Task: estimate the ωB97X-D3(BJ) result for the TS of the protolysis WOCl$_{2}$I$_{2}$(g) + HI(g) → WOClI$_{3}$(g) + HCl(g) (singlet reaction channel).
Answer: bond-breaking W···Cl distance 2.55 Å, W-Cl Mayer bond order (breaking bond) 0.68, bond-breaking H···I distance 1.71 Å, H-I Mayer bond order (breaking bond) 0.72, incipient W–I bond distance 2.93 Å and W–I Mayer bond order (forming bond) 0.51

Task: estimate the ωB97X-D3(BJ) result for the prereaction complex for gas-phase formation of W(NH$_{2}$)$_{3}$Cl$_{3}$ and HCl from W(NH$_{2}$)$_{2}$Cl$_{4}$ and NH$_{3}$ by protonolysis (calculated as a singlet).
Answer: length of the W–Cl bond that is cleaved in the reaction 2.46 Å, Mayer bond order of the reaction's scissile W–Cl bond 0.80, length of the H–N bond that is cleaved in the reaction 1.02 Å, Mayer bond order of the reaction's scissile H–N bond 0.94, W-N internuclear distance for the bond formed in going from reactants to products 2.29 Å and tungsten-nitrogen bond order from Mayer analysis for the bond that the reaction forms 0.55

Task: estimate the ωB97X-D3(BJ) result for the gas-phase reaction WOCl$_{4}$ + HN(CH$_{3}$)$_{2}$ → WO(N(CH$_{3}$)$_{2}$)Cl$_{3}$ + HCl.
Answer: reacting W-Cl bond length in reactant 1 2.28 Å, Mayer's bond order for the reacting tungsten-chlorine bond in the first-listed reactant 1.10, q$_{Hirshfeld}$(W) in the first reactant 0.69 e, length of the hydrogen–nitrogen bond that reacts in the second reactant 1.01 Å and Mayer bond order of the reacting H-N bond in the second reactant 0.98

Task: estimate the ωB97X-D3(BJ) result for the reaction of WCl$_{5}$ with CH$_{3}$CH$_{2}$OH to form W(CH$_{3}$CH$_{2}$O)Cl$_{4}$ and HCl in the gas phase.
Answer: reacting W-Cl bond length in reactant 1 2.30 Å, Mayer's bond order for the reacting tungsten-chlorine bond in the first-listed reactant 1.10, q$_{Hirshfeld}$(W) in the first reactant 0.51 e, length of the hydrogen–oxygen bond that reacts in the second reactant 0.96 Å and Mayer bond order of the reacting H-O bond in the second reactant 0.98